First-principles data

| Compound | Space group | Case | Method | Result |
|---|---|---|---|---|
| Ir (iridium) | Fm-3m | shear plane (110), shear direction [001], remaining stresses zero | DFT-r2SCAN | lowest phonon frequency at 7% shear strain (small-supercell wavevectors, translational modes excluded, negative if imaginary) 2.16 THz; lowest phonon frequency at 10.5% shear strain (small-supercell wavevectors, translational modes excluded, negative if imaginary) 0.49 THz |
| TiSi2 (titanium disilicide) | Fddd | C54 phase, b < a < c, (001)[100] shear, all other stress components relaxed | DFT-r2SCAN | lowest phonon frequency at 21% shear strain (small-supercell wavevectors, translational modes excluded, negative if imaginary) 3.87 THz |
| Si3N4 (silicon nitride) | P63/m | β-Si3N4 prototype, stretched along [2-1-10] with all other strains free to relax | DFT-r2SCAN | minimum phonon frequency over q-points commensurate with a small supercell at a tensile strain of 20% (excluding acoustic modes at Γ, imaginary given as negative) 4.92 THz |
| Mo | Im-3m | in shear on (112) along [-1-11], other stresses relaxed | DFT-r2SCAN | lowest phonon frequency at 17.5% shear strain (small-supercell wavevectors, translational modes excluded, negative if imaginary) 2.36 THz |